Simulation summary

compound & space group & system & method & electron affinity (EA) [eV] \\
\hline
SnSi2Ge3 & P3m1 & (11-20) surface, 4.1 Å film, hydrogen-capped & DFT (PBEsol) & 3.0 \\